Aluminum-site hafnium in wurtzite aluminium nitride (charge -1, spin 1, about Cs symmetry, nucleus: Al with 4 N at 1.87 to 1.91 Å, 5.35 Å from the atom with the most spin, mean of 2 alike) was studied in DD-PBE0 on HSE06 geometries (remark: the ground state is unsure; the isotropic part lacks core polarization), where its ²⁷Al Fermi contact coupling A_iso equals 11.6 MHz and its ²⁷Al dipolar hyperfine coupling b (A_∥ = a_iso + 2b) equals 0.56 MHz.
Aluminum-site osmium in sapphire (aluminum(III) oxide) (charge +2, spin 3/2, about C3 symmetry, nucleus: Al with 6 O at 1.84 to 1.98 Å, 3.52 Å from the atom with the most spin, mean of 3 alike) was studied in PBEsol on HSE06 geometries (remark: the isotropic part lacks core polarization), where its ²⁷Al Fermi contact coupling A_iso equals 2.11 MHz and its ²⁷Al dipolar hyperfine coupling b (A_∥ = a_iso + 2b) equals 0.63 MHz.